Computed values

r2SCAN meta-GGA predicts that an O atom (of a hydroxyl; neighbours Ga at 1.88 Å (which has 4 O), In at 2.18 Å (6 O); H at 0.997 Å; 1.0 Å from the defect) at interstitial H (charge +1; as a hydroxyl; nearest metals Ga at 2.3 Å, In at 2.5 Å, In at 2.8 Å, In at 3.1 Å and Zn at 3.2 Å) in a-InGaZnO₄ cooled at a rate of 3 × 10¹² K/s (remark: not checked against measurements; a learned potential made the glass; without the cell's charged background, about 0.2 eV higher per unit of positive charge; with the core hole its sign may differ) has an O 1s BE shift (initial state only) vs. mean O BE of the defect-free film of 0.58 eV and a ΔEB(O 1s, initial state) with respect to the same site in the defect-free cell of 0.68 eV.
r2SCAN meta-GGA gives an O atom (bonded to 2 In and 1 Zn; to 2 In, 1 Ga and 1 Zn without the defect; 3.82 Å from the defect) at interstitial H (charge -1; as H on metal; nearest metals Zn at 1.5 Å, In at 2.0 Å, In at 3.3 Å, Zn at 3.6 Å and In at 3.7 Å) in amorphous multicomponent oxide with In, Ga and Zn cations in a mole ratio of 1:1:2 (remark: not checked against measurements; a learned potential made the glass; usually not the lowest form at this charge; includes a lasting rearrangement of the glass; without the cell's charged background, about 0.2 eV higher per unit of positive charge; with the core hole its sign may differ) an O 1s BE shift (initial state only) vs. mean O BE of the defect-free film of -0.38 eV and a ΔEB(O 1s, initial state) with respect to the same site in the defect-free cell of -0.35 eV.